First-principles data

sodium metaborate (space group R-3c, rhombohedral), temperature: 300; r2SCAN; max. principal κL (300 K, BTE, r2SCAN) 1.29 W m-1 K-1; directionally averaged lattice thermal conductivity κl at room temperature for a monoisotopic composition (Peierls–Boltzmann equation, r2SCAN) 1.31 W m-1 K-1; four-phonon (4ph) share of scattering among the phonons responsible for heat transport at room temperature from the Peierls–Boltzmann equation in r2SCAN 20.0 %; MFP below which phonons contribute 50% of κ_lat at room temperature (r²SCAN, BTE) 4.1 nm; κph,a (300 K, r2SCAN BTE) 1.29 W m-1 K-1; phonon thermal conductivity along b at room temperature from r²SCAN Boltzmann transport calculations 1.29 W m-1 K-1
GaVO3 (space group P-1, triclinic), temperature: 300; Boltzmann equation in PET-OMat, on a structure that the potential relaxed and DFT didn't (remark: without scattering by spins); average phonon thermal conductivity at room temperature from Boltzmann transport with an ML potential 20.75 W m-1 K-1; phonon thermal conductivity in the direction of highest conductivity at room temperature from Boltzmann transport calculations with an ML potential 31.48 W m-1 K-1; smallest eigenvalue of κ_lat (ML potential, phonon BTE, T = 300 K) 13.90 W m-1 K-1; ratio of κL along the most conductive direction to that along the least conductive at room temperature (Boltzmann transport, ML interatomic potential) 2.26; mean lattice contribution to the thermal conductivity at room temperature with all elements monoisotopic (Boltzmann equation, machine-learnt potential) 20.97 W m-1 K-1; a-axis lattice thermal conductivity at room temperature (BTE, machine-learned potential) 31.47 W m-1 K-1
Ca2Pd2Sn(100) surface (space group C2/c, monoclinic); r2SCAN; surface energy per unit area 0.88 J m⁻²
lanthanum tritelluride (space group Cmcm, orthorhombic); r2SCAN+rVV10; current spin polarisation (positive for majority spin) 0.00 %; rms group velocity of electrons at the Fermi energy 14.49 10⁵ m/s; minimum plasma frequency over all directions 0.57 eV; resistivity–mean free path product 21.6 10⁻¹⁶ Ω m²; product of bulk resistivity and mean free path along the most favourable axis 14.2 10⁻¹⁶ Ω m²; intraband plasma frequency maximised over crystal directions 7.12 eV
BiGeTe3 (space group P-31m, trigonal); r2SCAN+rVV10; modulus of rigidity 13 GPa; Young's modulus 33 GPa
GaGe3Si4 (space group Pmm2, orthorhombic); r2SCAN, with independent particles; k (film, λ = 365 nm) 1.91; film refractive index at 365 nm 4.71
Nb5TcNi2B6 (space group Cm, monoclinic); r2SCAN; net spin moment 0.00 μ_B/atom
KNa3Li2AlAs3 (space group P-1, triclinic); HSE06; computed direct band gap 1.65 eV